Calculated properties

* rutile TiO₂ supercell (8 formula units) containing 1 oxygen vacancy and 2 Y substituting for Ti, most stable configuration found, (110)-oriented film coherently strained on RuO₂, Cm symmetry, ideal rutile axes with a ≤ b: DFT-PBEsol (remark: not checked against measurements; the rutile cell is partly reconstructed; for one orientation of the dopants) unit-cell dimension a 4.685 Å, b lattice parameter 4.898 Å, c 3.100 Å, unit-cell volume per formula unit (V/Z) 34.66 Å³, maximum deviation of the cell angles from 90° 13.0 degrees
* 8-formula-unit SrHfO₃ perovskite supercell with 2 Ca substituted for Sr, single quasirandom supercell, fully relaxed at zero pressure, P21/m phase, pseudocubic lattice parameters a ≤ b ≤ c: r²SCAN+rVV10 (remark: not checked against measurements) unit-cell dimension a 4.048 Å, b lattice parameter 4.048 Å, c 4.061 Å, unit-cell volume per formula unit (V/Z) 66.55 Å³, mean octahedron–anion–octahedron bond angle 154.3 degrees, maximum deviation of the cell angles from 90° 0.6 degrees
* wurtzite AlN with In on 8.33% of the cation sites, (0001) film at +2% biaxial strain, one quasi-random Al44In4N48 cell: DFT (LDA) (remark: not checked against measurements) a-axis length 3.184 Å, lattice parameter c 4.944 Å
* Pd₅ZnP [P4/mmm, #123]: DFT-PBEsol unit cell dimension a 3.8667 Å, c 6.7508 Å
* wurtzite AlN alloyed with B at 8.33% of the cation sites, (0001) film, equibiaxial strain -1%, one SQS realization, cell contents Al₄₄B₄N₄₈: DFT-PBEsol (remark: not checked against measurements) a-axis length 3.039 Å, lattice parameter c 4.943 Å
* wurtzite AlN alloyed with B at 8.33% of the cation sites, zero external stress, random alloy modelled by one Al₄₄B₄N₄₈ SQS: DFT-PBEsol (remark: not checked against measurements) a-axis length 3.069 Å, lattice parameter c 4.914 Å
* wurtzite AlN with Mg on 16.7% of the cation sites and Zr on 16.7% of the cation sites, (0001) film at -3% biaxial strain, one quasi-random Al32Mg8Zr8N48 cell: DFT (LDA) (remark: not checked against measurements) a-axis length 3.129 Å, lattice parameter c 5.141 Å
* layered hexagonal phase of Al₀.₇₅Sc₀.₂₅N with a gallium cation fraction of 16.7%, constrained to stay flat, zero external stress, random alloy modelled by one Al₂₈Sc₁₂Ga₈N₄₈ SQS: r²SCAN+rVV10 a-axis length 3.399 Å, lattice parameter c 4.317 Å